Calculated properties

clean (111) surface of rhodium, Cl atom (bonded to 3 Rh of the surface) of reacted BCl3 (split into BCl2 (on Rh) and Cl (on Rh)), 1.01 nm⁻² coverage | PBEsol ΔSCF on r2SCAN+rVV10 geometries (remark: not checked against measurements; other products may be lower) | ΔBE(Cl 2p3/2) vs. Cl bonded to B in BCl₃(g) (adsorbate-free surface work function Φ added): -2.81 eV
bare TiN(100), H2 adsorbed on a full inhibitor layer of hexamethyldisilazane (bound by SiMe3(NHSiMe3) → Si2C6H18N* + ½ H2; 1.7 per nm²), 1.78 nm² cell | r2SCAN+rVV10 (remark: this method missed its lab check on layers' densities and losses) | energy of molecular adsorption, with negative values meaning bound: -0.04 eV
non-crystalline In–Ga–Zn oxide with [In]:[Ga]:[Zn] = 1:3:2, O atom (bonded to 1 In and 3 Ga; to 3 Ga without the defect; 2.45 Å from the defect) at an O vacancy holding one H (charge -1; as H on metal; the missing O was bonded to 2 In and 1 Ga; nearest metals Ga at 1.8 Å, In at 1.8 Å, In at 2.0 Å, Ga at 3.2 Å and Ga at 3.2 Å) | r2SCAN meta-GGA (remark: such values missed their lab check; a learned potential made the glass; it may ionize in a larger cell; metals trap two of the electrons, and in HSE06 such forms are almost never as stable as charge +1) | ¹⁷O quadrupolar coupling constant C_Q: 3.63 MHz | quadrupolar asymmetry parameter η_Q: 0.49
bare W(110), dicarbonyl(methylcyclopentadienyl)(nitrosyl)molybdenum adsorbed on a full inhibitor layer of acetic acid (bound by AcOH → C2H3O2* + ½ H2; 7.4 per nm²), less one molecule per cell,, 1.48 nm² cell, gas at 10 Pa | transition-state theory on r2SCAN+rVV10 (remark: not checked against measurements; with estimated vibrations) | log10 of the equilibrium fractional coverage by the intact molecule at 250 °C, ignoring reactions: -10.1
gaseous GaH3(SMe2), name: (dimethyl sulfide)trihydridogallium | binary-encounter-Bethe (BEB) theory on Hartree-Fock orbitals with an ωB97M-V threshold (remark: not checked against measurements) | total cross section for ionization by electron impact at 70 eV: 13.3 Å² | total cross section for ionization by electron impact at 100 eV: 12.8 Å² | total cross section for ionization by electron impact at 200 eV: 10.1 Å² | total cross section for ionization by electron impact at 500 eV: 5.98 Å² | total cross section for ionization by electron impact at 1000 eV: 3.69 Å²
breaking of the Si-O bond in a cluster model of SiO₂, Si(OH)₃-OSiH₃, on reaction with HF in the aqueous phase, 1 further explicit water, etchant at 1 mol/L, associative path | r2SCAN-D4/SMD//B3LYP-D4 (remark: this method missed its lab check; in ωB97M-V/SMD it lies below a neighboring minimum, so is no barrier from that side) | TS3 free energy vs. free reactants (Si-O bond rupture, 25 °C): 32.1 kJ/mol
interstitial H in a non-crystalline In-Ga-Zn mixed oxide (In:Ga:Zn = 2:3:1 by moles of metal), 174-atom supercell, sample 2 | DD-PBE0 (remark: a learned potential made the glass; not checked against measurements) | depth of the (+1/-1) level below the conduction band edge with each charge state at its most stable site and only the hydride counted at -1: -0.43 eV | (+1/-1) charge transition level below the conduction band minimum, between the most stable site of each charge state: -0.22 eV
orthorhombic ReAl₆ (No. 63), interstitial Re, Re–Al split dumbbell centred on an Al lattice site, aligned close to ⟨-112⟩ | RPBE + dilute-defect thermodynamics (remark: not checked against measurements) | apparent defect formation energy at 300 °C, stoichiometric composition: 2.80 eV | apparent defect formation energy at 300 °C, 0.2 at.% excess Al: 3.81 eV | apparent defect formation energy at 300 °C, 0.2 at.% excess Re: 1.23 eV
electron-impact ion-pair formation from gas-phase PI₃ giving PI₂⁺ and I⁻ | PBE0-D3(BJ)//ωB97X-D3(BJ) (remark: not checked against measurements) | 0 K thermochemical threshold energy: 7.08 eV
Ti + Ni system (two neutral atoms in free space), CM-frame energies, classical scattering off the repulsive wall of the lowest electronic state found | scalar-relativistic MP2 (remark: not checked against measurements; far from CCSD(T), as second order isn't enough) | σ_MT(E = 100 eV): 2.97 Å² | σ_MT(E = 300 eV): 1.85 Å² | σ_MT(E = 1000 eV): 1.01 Å² | σ_MT(E = 3000 eV): 0.520 Å²
aluminum nitride, C interstitial, minimum-energy configuration at every charge state | HSE06 hybrid DFT (remark: the spin is unsure; not checked against measurements) | lowest principal elastic dipole moment at charge 0 (positive sign: defect expands the lattice): 14.7 eV | intermediate eigenvalue of the elastic dipole tensor in charge state 0 (positive for lattice expansion): 14.9 eV | maximum eigenvalue of the elastic dipole tensor P_ij for q = 0 (positive = expansive): 22.3 eV
gas-phase ion-pair formation e⁻ + TaCl2(OEt) → TaCl2⁻ + OEt⁺ (rearranged) + e⁻ | B2GP-PLYP-D3(BJ)//ωB97X-D3(BJ) (remark: not checked against measurements; a ground state's spin is unsure) | 0 K thermochemical threshold energy: 9.94 eV
gallium antimonide, substitutional B on the Sb site, net charge -2 e | HSE06 hybrid DFT | nearest-neighbor B–Ga distance (4 Ga atoms): 2.13 Å | B–Ga bond-stretching force constant (4 nearest Ga neighbours): 6.3 eV/Å²
InP (F-43m) with O on 6.25% of the P sites (1.2×10²¹ cm⁻³), periodic array of neutral dopants, at the undoped r2SCAN+rVV10 lattice, no spin-orbit coupling | HSE06 on r2SCAN geometries (remark: not checked against measurements; its carriers are neither clearly free nor bound) | VBM energy of the doped crystal relative to the pristine VBM, after alignment at the host cores: -0.123 eV | valence-band-edge spectral weight after doping: 88 % | O contribution to the valence band maximum: 1.7 %
an isolated pair of neutral Mn and In atoms, lowest electronic state found, spin-unrestricted | scalar-relativistic r2SCAN | S² expectation value at an internuclear distance of 1.3 Å: 2.79 | S² expectation value at an internuclear distance of 1.4 Å: 6.64 | S² expectation value at an internuclear distance of 1.5 Å: 6.55 | S² expectation value at an internuclear distance of 1.6 Å: 6.54 | S² expectation value at an internuclear distance of 1.8 Å: 6.65 | S² expectation value at an internuclear distance of 2 Å: 6.84
amorphous SiO2 of ordinary density, built by bond switching, reaction Si-O + H2O → Si-OH + H-O of one molecule with one Si-O bond, at one 1.6 Å bond picked as typical, with the attacked Si bonded to 4 O, and the leaving O to 2 Si at an angle of 156° to the bond, in the product | r2SCAN+rVV10 (remark: the glass is a bond-switching model) | separation between the Si under attack and the departing O: 2.84 Å | distance between the attacked Si and the O of the molecule: 1.65 Å | d(O_molecule–H_transferred): 3.37 Å | r(leaving O···transferred H): 0.96 Å
(001) face of bare monoclinic HfO₂, ordered monolayer of the carboxylic acid C11H5F17O2 (R-COOH → RCOO* + H*, R = 1H,1H,2H,2H-perfluorodecyl, H* on a surface anion), 2.53 molecules/nm², 2 per cell | rev-vdW-DF2 (remark: includes a rearrangement of the surface) | number of gauche defects in the tails: 0 per cell | average number of bonds formed with the substrate: 2 per molecule | average distance from the adsorbate's O to the surface Hf atoms it is bonded to: 2.19 Å
fcc Cu(111) / Lu-terminated C15 Al2Lu(111) junction, stack given from the bottom upwards, 13:3 matched surface cells, coherency strain up to 1.7%, azimuthal misorientation 16° between successive crystals' close-packed rows | r2SCAN + Landauer transport (remark: this method missed its lab check on sharp joins of pure metals; an idealized interface; it has moments that may be an artifact) | RA product: 1.36 fΩ m² | mean reflection coefficient for electrons arriving from the bottom Cu layer: 67.4 % | mean electron reflection probability for incidence from the upper Al₂Lu: 31.1 % | G/A (Landauer): 0.3621 ×10¹⁵ S/m²
a free-standing (011) film of 6 cation layers cut from polar orthorhombic (Pca21) ZrO2, polar axis c, with 3 H2O taken up on each face and 1 × (H⁺ taken off on the positive face and H⁺ added on the negative face) per 38 Å² cell | LDA on r2SCAN+rVV10 geometries (remark: not checked against measurements) | E_surf (mean of both faces, relative to the crystal and free H2O at 0 K): -0.44 J m-2 | excess energy over the bulk monoclinic (P21/c) polymorph and free H₂O molecules at 0 K: -134.8 meV per cation | E_rel of the parent crystal (reference: bulk monoclinic P21/c): 40.1 meV per cation
gaseous BCl3(PMe3) | PBE0-D3(BJ) | molecular dipole: 7.29 D | HOMO energy level: -7.71 eV | calculated frontier orbital energy gap: 7.10 eV | zero-point vibrational correction: 322.2 kJ/mol | standard entropy S° at 298 K: 440 J/(mol K) | harmonic frequency of the mode with the highest IR intensity: 742 cm-1
the gas-phase dissociation InMe(OH)2 → InMe(OH) + OH | CCSD(T)//ωB97X-D3(BJ) (remark: not checked against measurements) | dissociation energy at 0 K: 3.81 eV
interstitial O at the coincidence interface of tetragonal WSi₂(110) with N-terminated TiN(111), 1 solute per 0.71 nm², 4:9 surface unit cell match, twist angle 0.2°, TiN strain 1.2% and 0.4% | RPBE (remark: the same calculation in r2SCAN missed its lab check; an idealized interface, with no sites tried inside the TiN) | effect of solute on work of separation, per solute atom, Rice-Wang (positive = cohesion-enhancing, negative = embrittling), WSi₂-side fracture surface carrying the solute: -1.82 eV
electron-impact ion-pair formation from gas-phase SeF₃ giving SeF₂⁺ and F⁻ | ωB97M-V//ωB97X-D3(BJ) (remark: not checked against measurements) | 0 K thermochemical threshold energy: 9.15 eV
amorphous oxide of In and Ga in the atomic ratio 3:1, O atom (bonded to 3 In and 1 Ga; 3.06 Å from the defect) at an O vacancy (charge +2; the missing O was bonded to 1 In and 2 Ga; nearest metals Ga at 2.0 Å, Ga at 2.1 Å, In at 2.2 Å, Ga at 3.2 Å and In at 3.2 Å) | LAK on r2SCAN geometries (remark: such values missed their lab check; a learned potential made the glass) | ¹⁷O quadrupolar coupling constant C_Q: -2.49 MHz
hexagonal SnMg₃ (No. 194), cell and coordinates from the r²SCAN meta-GGA | r2SCAN+SOC + Boltzmann transport with a constant mean free path (remark: the same calculation in r2SCAN missed its lab check; a component's sign depends on the scattering that is assumed) | ordinary low-field Hall coefficient R_H for B ∥ a at 295 K (negative for electrons): -2.26 ×10⁻¹⁰ m³/C | low-field ordinary R_H (295 K, H ∥ c): -0.867 ×10⁻¹⁰ m³/C | 295 K ordinary Hall coeff. (low field, avg. over directions, − for electrons, + for holes): -1.79 ×10⁻¹⁰ m³/C
3C-SiC (space group F-43m) with 1.56% of the Si atoms replaced by Bi (7.6×10²⁰ cm⁻³), without spin-orbit coupling, periodic arrangement of neutral dopant atoms, undoped bulk r2SCAN cell dimensions | HSE06 on r2SCAN geometries (remark: not checked against measurements) | electron Fermi energy referenced to the conduction band edge: 0.427 eV
gas-phase dissociation AsHMe⁻ → AsH⁻ + CH3 | ωB97M-V//ωB97X-D3(BJ) (remark: not checked against measurements) | D(0 K): 2.35 eV
InGaZnO₄ in the amorphous phase, O atom (of those within 4 Å) whose 1s level changes most at an O vacancy (charge 0) | LAK with a full core hole on r2SCAN geometries (remark: such values missed their lab check; a learned potential made the glass; some sites may ionize in a larger cell; some sites include a lasting rearrangement of the glass) | O K-edge XANES centroid over 528–548 eV, mean of the 4 sites coordinated to 1 In and 2 Ga, with 1 eV broadening and energies calibrated to the measured ZnO peak: 538.63 eV | O K-edge XAS centroid (528–548 eV, 1 eV broadening, calibrated to the measured ZnO peak, averaged over the 7 O sites bonded to 1 In, 1 Ga and 1 Zn): 538.40 eV | O K-edge XAS centroid (528–548 eV, 1 eV broadening, calibrated to the measured ZnO peak, averaged over the 5 O sites bonded to 1 In, 1 Ga and 2 Zn): 538.44 eV | O K-edge XANES centroid over 528–548 eV, mean of the 4 sites coordinated to 1 In and 3 Zn, with 1 eV broadening and energies calibrated to the measured ZnO peak: 538.22 eV | mean change in the oxygen K-edge X-ray absorption onset energy of the same atom on introducing the defect (64 sites): -0.24 eV | shift in the O K-edge onset energy relative to the same atom in the defect-free structure, lowest value among 64 sites: -1.08 eV
tetragonal Rh₂CaGe₂ (No. 139), cell and coordinates from the r²SCAN meta-GGA | r2SCAN+SOC | product of bulk resistivity and electron mean free path for current along a, with constant mean free path: 21.6 ×10⁻¹⁶ Ω m² | ρλ along the c axis at constant λ: 14.4 ×10⁻¹⁶ Ω m² | product of bulk resistivity and electron mean free path ρ_0λ (constant λ, conductivity averaged over directions): 18.5 ×10⁻¹⁶ Ω m²
terminal O atom attached to only one Hf near the a-HfO₂/monolayer WS₂ heterointerface, 2.0 Å into the amorphous HfO2 from interface 1, Fermi level at the VBM of monolayer WS2, against H2 molecules | r2SCAN+rVV10 (remark: one site in one model; not checked against measurements) | formation energy in charge state +1, referenced to the H-passivated site: 2.82 eV | formation energy in charge state 0, referenced to the H-passivated site: 2.71 eV | formation energy in charge state -1, referenced to the H-passivated site: 2.93 eV
C54 TiSi₂(001)-on-C54 TiSi₂(001) contact with 3.4 × 10¹⁴ atoms cm⁻² of interfacial nitrogen, stacking order from bottom to top, parallel close-packed directions, axes chosen so that a < b < c | r2SCAN + Landauer transport (remark: this method missed its lab check on sharp joins of pure metals; an idealized interface) | RA product: 1.23 fΩ m² | mean electron reflectance: 39.8 % | G/A (Landauer): 0.3244 ×10¹⁵ S/m²
crystalline InGaZnO₄ (R3m) at a substitutional W doping level of 1.4×10²¹/cm³ (Ga-site fraction 11.1%), Ga and Zn on separate crystal planes, periodically arranged neutral dopants, cell fixed to the undoped r2SCAN one, site point group m, spin-orbit interaction omitted | LAK on r2SCAN geometries (remark: not checked against measurements; another form is close in energy, and other methods may prefer it) | electron Fermi energy referenced to the conduction band edge: 1.260 eV